DFT results

CaTlSbBr2Cl4 [C2, No. 5], -3% uniaxial strain parallel to [001] / GGA-PBEsol / lowest q = 0 optical phonon frequency ν_opt (minus sign if imaginary) 20.18 cm^-1 / direction-averaged optical dielectric constant 3.936 / directionally averaged long-wavelength refractive index 1.984
2H delafossite YCuO2, -0.8% uniaxial strain parallel to [0001] / PBEsol+U / calculated VBM–CBM gap 3.23 eV [lab value: unstrained YCuO2 (phase not stated): optical gap 3.5 eV]